Computed values

r2SCAN+SOC run on ordered Ba₁.₅Sr₀.₅Ge (#72), holes (remark: The undoped crystal's own electrons and holes change the coefficient by 10 μV/K or more up to 10¹⁹ per cm³ at 300 K, up to 10¹⁹ at 600 K and up to 10²⁰ at 900 K, and the second set's often at heavier doping and lower temperature too. Those values, of which some even have their sign reversed, hang on the gap, and on giving electrons and holes the same relaxation time. r2SCAN usually makes a gap too narrow. HSE06 gives these bands a gap of 0.24 eV) finished: Seebeck coefficient at 600 K (doping 1e+18 per cm³) = -33 μV/K, Seebeck coefficient at 600 K (doping 1e+19 per cm³) = 102 μV/K, Seebeck coefficient at 600 K (doping 1e+20 per cm³) = 175 μV/K, Seebeck coefficient at 600 K (doping 1e+21 per cm³) = 48 μV/K
r2SCAN+SOC run on AlPO4 (P21), electrons finished: Seebeck coefficient at 600 K (doping 1e+18 per cm³) = -510 μV/K, Seebeck coefficient at 600 K (doping 1e+19 per cm³) = -313 μV/K, Seebeck coefficient at 600 K (doping 1e+20 per cm³) = -135 μV/K
HSE06+SOC run on Li3Ag2Ge3 (Pn-3m), holes finished: Seebeck coefficient at 600 K (doping 1e+18 per cm³) = -18 μV/K, Seebeck coefficient at 600 K (doping 1e+19 per cm³) = -17 μV/K, Seebeck coefficient at 600 K (doping 1e+20 per cm³) = -15 μV/K, Seebeck coefficient at 600 K (doping 1e+21 per cm³) = 15 μV/K
r2SCAN+SOC run on tungstia (#113), conduction electrons finished: Seebeck coefficient at 600 K (doping 1e+18 per cm³) = -588 μV/K, Seebeck coefficient at 600 K (doping 1e+19 per cm³) = -390 μV/K, Seebeck coefficient at 600 K (doping 1e+20 per cm³) = -199 μV/K, Seebeck coefficient at 600 K (doping 1e+21 per cm³) = -43 μV/K
r2SCAN+SOC run on MoLi₄O₅ (#2), holes finished: Seebeck coefficient at 600 K (doping 1e+18 per cm³) = 806 μV/K, Seebeck coefficient at 600 K (doping 1e+19 per cm³) = 607 μV/K, Seebeck coefficient at 600 K (doping 1e+20 per cm³) = 409 μV/K, Seebeck coefficient at 600 K (doping 1e+21 per cm³) = 211 μV/K
r2SCAN+SOC run on Cu₂CaS₂ (#164), conduction electrons finished: Seebeck coefficient at 600 K (doping 1e+18 per cm³) = -398 μV/K, Seebeck coefficient at 600 K (doping 1e+19 per cm³) = -210 μV/K, Seebeck coefficient at 600 K (doping 1e+20 per cm³) = -90 μV/K
HSE06+SOC run on tetragonal strontium molybdate(VI), conduction electrons finished: Seebeck coefficient at 600 K (doping 1e+18 per cm³) = -717 μV/K, Seebeck coefficient at 600 K (doping 1e+19 per cm³) = -519 μV/K, Seebeck coefficient at 600 K (doping 1e+20 per cm³) = -324 μV/K, Seebeck coefficient at 600 K (doping 1e+21 per cm³) = -149 μV/K
r2SCAN+SOC run on PtMgBa₃O₆ (#167), conduction electrons (remark: The electrons are so heavy that they may hop rather than move in bands, which the calculation assumes) finished: Seebeck coefficient at 600 K (doping 1e+18 per cm³) = -841 μV/K, Seebeck coefficient at 600 K (doping 1e+19 per cm³) = -642 μV/K, Seebeck coefficient at 600 K (doping 1e+20 per cm³) = -444 μV/K, Seebeck coefficient at 600 K (doping 1e+21 per cm³) = -246 μV/K
HSE06+SOC run on Mg₂P₂Se₆ (#148), conduction electrons finished: Seebeck coefficient at 600 K (doping 1e+18 per cm³) = -658 μV/K, Seebeck coefficient at 600 K (doping 1e+19 per cm³) = -460 μV/K, Seebeck coefficient at 600 K (doping 1e+20 per cm³) = -263 μV/K, Seebeck coefficient at 600 K (doping 1e+21 per cm³) = -99 μV/K
HSE06+SOC run on hafnium(IV) sulfide (#166), holes finished: Seebeck coefficient at 600 K (doping 1e+18 per cm³) = 671 μV/K, Seebeck coefficient at 600 K (doping 1e+19 per cm³) = 472 μV/K, Seebeck coefficient at 600 K (doping 1e+20 per cm³) = 275 μV/K, Seebeck coefficient at 600 K (doping 1e+21 per cm³) = 98 μV/K
HSE06+SOC run on CaSc2TiO6 (R3), electrons (remark: The electrons are so heavy that they may hop rather than move in bands, which the calculation assumes) finished: Seebeck coefficient at 600 K (doping 1e+18 per cm³) = -891 μV/K, Seebeck coefficient at 600 K (doping 1e+19 per cm³) = -693 μV/K, Seebeck coefficient at 600 K (doping 1e+20 per cm³) = -494 μV/K, Seebeck coefficient at 600 K (doping 1e+21 per cm³) = -295 μV/K
HSE06+SOC run on SnMgCu₂Te₄ (#121), holes finished: Seebeck coefficient at 600 K (doping 1e+18 per cm³) = 543 μV/K, Seebeck coefficient at 600 K (doping 1e+19 per cm³) = 348 μV/K, Seebeck coefficient at 600 K (doping 1e+20 per cm³) = 168 μV/K, Seebeck coefficient at 600 K (doping 1e+21 per cm³) = 58 μV/K